Calculated properties

| Compound | System | Theory | Remark | Harmonic O-H stretch wavenumber [cm-1] | O-H bond length [Å] | Bader charge of H [e] |
|---|---|---|---|---|---|---|
| interstitial hydrogen in amorphous indium germanium oxide (In:Ge = 5:1) | charge +1, as a hydroxyl whose O is bonded to In at 2.20 Å, In at 2.26 Å, In at 2.31 Å, with the next O 1.69 Å from H | r2SCAN meta-GGA | a learned potential made the glass; this method's wavenumbers just missed their lab check | 3220 | 0.990 | 0.61 |
| interstitial hydrogen in amorphous indium zinc oxide (In:Zn = 1:1) | charge +1, as a hydroxyl whose O is bonded to Zn at 1.99 Å, Zn at 2.04 Å, In at 2.33 Å, with the next O 1.72 Å from H | r2SCAN meta-GGA | a learned potential made the glass; this method's wavenumbers just missed their lab check | 3198 | 0.991 | 0.61 |